First-principles data

ordered CuGa0.25Al0.75S2O8 (C2/m, #12) by r2SCANh → volume 12.5 Å3/atom
CuInSnS3 (Cmc2_1, #36) by HSE06+D3 → volume 20.8 Å3/atom